First-principles data

Ga₂TiF₆ (space group P3̄m1, trigonal); HSE; theoretical least direct gap: 1.29 eV; theoretical band gap with spin-orbit coupling: 1.23 eV